Simulation summary

Compound & Space group & Functional & E above hull [meV/atom] & ρ [g/cc] \\
\hline
Ti$_{2}$Mn$_{2}$O$_{7}$ & C2/m, monoclinic & r2SCAN+U & 123 & 3.87 \\